First-principles data

NiCoIr2Ru4 [Pmmn, #59] (2 + 2 superlattice) was studied in PBE, where its average distance d_avg from Ni to the 12 nearest atoms equals 2.664 Å.

PdNiCo6 [Pmm2, #25] (1 + 1 superlattice) was studied in PBEsol, where its average distance d_avg from Ni to the 12 nearest atoms equals 2.469 Å.